Simulation summary

We ran DFT (LDA) on MoAl5 (P6322) (remark: doubtful: it includes the strain energy of another functional's geometry) and found that its energy difference ΔE with respect to the P321 phase is -4.89 meV per atom.